| Crystal | System | Functional | Remark | Result |
|---|---|---|---|---|
| a-Ga2O3 | Ga atom (neighbours O at 1.87, 2.00, 2.05 and 2.06 Å; H at 1.52 Å; nearest metal Ga at 3.03 Å; 1.52 Å from the defect) at an O vacancy with one H 2.5 Å away (charge -1; as H on metal; the missing O was bonded to 3 Ga; the metals nearest to the vacant site are Ga at 1.1 Å, Ga at 1.6 Å, Ga at 2.5 Å, Ga at 3.1 Å and Ga at 3.4 Å) | DFT (r2SCAN) | such values missed their lab check; a learned potential made the glass; metals trap two of the electrons | quadrupole coupling C_Q of ⁷¹Ga -39.4 MHz; field-gradient asymmetry η 0.32 |
| amorphous oxide with a metal composition of In:Ga:Zn = 1:3:6 | Ga atom (bonded to 4 O at 1.82 to 1.94 Å), melt-quench model no. 7, without defects | LAK on r2SCAN geometries | such values missed their lab check; a learned potential made the glass | quadrupole coupling C_Q of ⁷¹Ga 19.5 MHz |
| amorphous Ga-Zn oxide (Ga:Zn = 1:1) | Ga atom (bonded to 4 O; 1.98 Å from the defect) at an O vacancy (charge 0; the missing O was bonded to 2 Ga and 1 Zn; nearest metals Ga at 1.4 Å, Zn at 1.8 Å, Ga at 2.0 Å, Zn at 3.1 Å and Zn at 3.2 Å) | HSE06 on r2SCAN geometries | such values missed their lab check; a learned potential made the glass | quadrupole coupling C_Q of ⁷¹Ga 30.2 MHz |
| amorphous oxide with a metal composition of In:Ga:Zn = 3:1:1 | Ga atom (bonded to 4 O; 3.73 Å from the defect) at an O vacancy (charge +2; the missing O was bonded to 2 In and 2 Zn; nearest metals Zn at 2.2 Å, In at 2.5 Å, Zn at 2.6 Å, In at 2.7 Å and Zn at 3.6 Å) | DFT (r2SCAN) | such values missed their lab check; a learned potential made the glass | quadrupole coupling C_Q of ⁷¹Ga 11.7 MHz; field-gradient asymmetry η 0.66 |
| gallium zinc oxide (amorphous, 5 Ga per 1 Zn) | Ga atom (bonded to 4 O; 3.07 Å from the defect) at interstitial H (charge +1; as a hydroxyl; nearest metals Ga at 2.3 Å, Ga at 2.4 Å, Ga at 2.6 Å, Zn at 2.6 Å and Ga at 3.1 Å) | LAK on r2SCAN geometries | such values missed their lab check; a learned potential made the glass; the sign means little, as η is near 1 | quadrupole coupling C_Q of ⁷¹Ga -9.5 MHz |
| indium gallium oxide (amorphous, 1 In per 1 Ga) | Ga atom (with a share of the trapped electrons; neighbours O at 1.83, 1.85 and 1.85 Å; nearest metal In at 2.79 Å; 1.63 Å from the defect) at an O vacancy with one H 4.3 Å away (charge -1; as H on metal; the missing O was bonded to 1 In and 2 Ga; the metals nearest to the vacant site are Ga at 1.6 Å, Ga at 1.7 Å, In at 1.8 Å, Ga at 2.7 Å and Ga at 4.2 Å) | HSE06 on r2SCAN geometries | such values missed their lab check; a learned potential made the glass; metals trap two of the electrons, and in HSE06 such forms are almost never as stable as charge +1; the sign means little, as η is near 1 | quadrupole coupling C_Q of ⁷¹Ga 12.7 MHz; field-gradient asymmetry η 0.88 |
| indium gallium oxide (amorphous, 1 In per 2 Ga) | Ga atom (neighbours O at 1.83, 1.87, 1.89 and 2.24 Å; H at 1.72 Å; nearest metal Ga at 2.85 Å; 1.72 Å from the defect) at an O vacancy holding one H (charge -1; as H on metal; the missing O was bonded to 1 In and 3 Ga; nearest metals Ga at 1.7 Å, Ga at 1.9 Å, Ga at 2.2 Å, In at 2.5 Å and Ga at 3.4 Å) | HSE06 on r2SCAN geometries | such values missed their lab check; a learned potential made the glass; it may ionize in a larger cell; metals trap two of the electrons, and in HSE06 such forms are almost never as stable as charge +1 | quadrupole coupling C_Q of ⁷¹Ga -30.4 MHz; field-gradient asymmetry η 0.34 |
| indium gallium oxide (amorphous, 2 In per 1 Ga) | Ga atom (bonded to 5 O; 3.96 Å from the defect) at an O vacancy holding one H (charge +1; as H on metal; the missing O was bonded to 3 In and 1 Ga; nearest metals In at 2.2 Å, In at 2.2 Å, In at 2.2 Å, Ga at 2.3 Å and Ga at 4.0 Å) | LAK on r2SCAN geometries | such values missed their lab check; a learned potential made the glass | quadrupole coupling C_Q of ⁷¹Ga -14.1 MHz |
| gallium zinc oxide (amorphous, 2 Ga per 1 Zn) | Ga atom (bonded to 4 O; 3.49 Å from the defect) at an O vacancy (charge 0; the missing O was bonded to 3 Ga; nearest metals Ga at 1.4 Å, Ga at 1.9 Å, Ga at 2.7 Å, Zn at 3.2 Å and Ga at 3.5 Å) | HSE06 on r2SCAN geometries | such values missed their lab check; a learned potential made the glass | quadrupole coupling C_Q of ⁷¹Ga 30.4 MHz |
| amorphous In-Ga oxide (In:Ga = 1:5) | Ga atom (bonded to 4 O; 3.66 Å from the defect) at an O vacancy holding one H (charge +1; as H on metal; the missing O was bonded to 1 In and 2 Ga; nearest metals Ga at 1.8 Å, In at 2.3 Å, Ga at 3.0 Å, Ga at 3.6 Å and Ga at 3.7 Å) | HSE06 on r2SCAN geometries | such values missed their lab check; a learned potential made the glass; includes a lasting rearrangement of the glass | quadrupole coupling C_Q of ⁷¹Ga 11.7 MHz |
| amorphous oxide with a metal composition of In:Ga:Zn = 1:4:1 | Ga atom (bonded to 4 O at 1.83 to 1.91 Å) (the highest in coupling of 3 such), melt-quench model no. 8, without defects | LAK on r2SCAN geometries | such values missed their lab check; a learned potential made the glass | quadrupole coupling C_Q of ⁷¹Ga 12.0 MHz |
| a-InGaZnO4 (cooling rate 3 K/ps) | Ga atom (bonded to 4 O; 3.70 Å from the defect) at an O vacancy (charge +2; the missing O was bonded to 1 In, 1 Ga and 1 Zn; nearest metals In at 2.1 Å, Ga at 2.4 Å, Zn at 2.7 Å, Ga at 3.6 Å and Ga at 3.7 Å) | HSE06 on r2SCAN geometries | such values missed their lab check; a learned potential made the glass; includes a lasting rearrangement of the glass | quadrupole coupling C_Q of ⁷¹Ga 13.2 MHz |
| amorphous oxide with a metal composition of In:Ga:Zn = 3:2:1 | Ga atom (bonded to 5 O; 3.46 Å from the defect) at an O vacancy holding one H (charge +1; as H on metal; the missing O was bonded to 3 In and 1 Ga; nearest metals In at 2.1 Å, In at 2.3 Å, In at 2.3 Å, Ga at 2.4 Å and Ga at 3.7 Å) | HSE06 on r2SCAN geometries | such values missed their lab check; a learned potential made the glass | quadrupole coupling C_Q of ⁷¹Ga -29.1 MHz |
| amorphous In-Ga oxide (In:Ga = 3:1) | Ga atom (bonded to 4 O; 3.43 Å from the defect) at an O vacancy (charge +2; the missing O was bonded to 2 In and 2 Ga; nearest metals Ga at 2.3 Å, In at 2.3 Å, Ga at 2.4 Å, In at 2.6 Å and Ga at 3.4 Å) | DFT (r2SCAN) | such values missed their lab check; a learned potential made the glass; includes a lasting rearrangement of the glass | quadrupole coupling C_Q of ⁷¹Ga 17.8 MHz; field-gradient asymmetry η 0.38 |